Q: What does PET-MAD-S 1.6 (machine-learned potential) give for monoclinic ordered Al0.75Ga0.25As0.75Sb0.25 (Pm, No. 6)?
A: The bulk elastic modulus is 62 GPa.

Task: estimate the r2SCAN result for trigonal GeSSe (P3m1, No. 156).
Answer: density of states within about 0.4 eV of the Fermi energy 0.176 states/eV per atom

Task: estimate the LDA result for hexagonal BaAu2 (P6/mmm, No. 191).
Answer: average v_F 6.985 10⁵ m/s

Task: estimate the r2SCAN result for the orthorhombic TiTaGe2Si2(110) surface (F222, No. 22) (6.3 Å film).
Answer: E_surf 1.7 J/m2

Task: estimate the r²SCAN+SOC result for the trigonal Sn3Bi2(0001) surface (P-3m1, No. 164) (14.0 Å film) (remark: doubtful: the k-mesh, or the interpolation on it, may be too coarse).
Answer: density of states within about 0.2 eV of the Fermi energy 0.552 states/eV per atom

Q: What does HSE06@PBE give for trigonal B3PSb2 (P3m1, No. 156) (under +1% of biaxial strain in the (0001) plane ({111} on the underlying cubic axes))?
A: The computed largest E_g near the Fermi energy is 1.107 eV and the computed HOMO-LUMO gap is 1.107 eV.

Q: What does r2SCAN give for the HT-clinoenstatite MgSiO3(001) surface (7.4 Å film)?
A: The nearest-neighbor distance averaged over all atoms is 1.688 Å, the slab thickness between the outermost nuclei is 6.130 Å and the shortest interatomic distance is 1.547 Å.

Q: What does PBEsol give for the hexagonal Ni6Ge2P(10-10) surface (P-62m, No. 189) (5.3 Å film)?
A: The E_surf is 1.9 J/m2.

Task: estimate the PBEsol result for Te at the Sb position in monoclinic Ir2SbAsS2 (P21, No. 4) (1 in 4).
Answer: computed largest E_g near the Fermi energy 1.024 eV and computed HOMO-LUMO gap 0.000 eV

Q: What does PBEsol give for orthorhombic Ir2Se3 (Pbcn, No. 60)?
A: The V/N is 18 Å^3/atom.

Q: What does HSE06@PBE give for the tetragonal CsRbSe(100) surface (P4/nmm, No. 129) (5.7 Å film)?
A: The computed min. direct gap is 2.329 eV.

Task: estimate the r2SCAN result for a neutral F interstitial in Ta2F (Fmmm) (36-atom cell).
Answer: largest displacement magnitude among host-lattice atoms 0.361 Å